periclase (MgO), defect pair of a vacant oxygen site and nitrogen at the oxygen position (Vac_O–N_O), charge +2, spin 1/2, about C2 symmetry, nucleus: Mg with 5 O at 2.08 to 2.13 Å and 1 N at 2.22 Å, 2.22 Å from the atom with the most spin, mean of 2 alike by DD-PBE0 on HSE06 geometries (remark: the isotropic part lacks core polarization) → ²⁵Mg Fermi contact term a_iso 2.61 MHz, ²⁵Mg axial hyperfine parameter b (A∥ = a + 2b) -0.18 MHz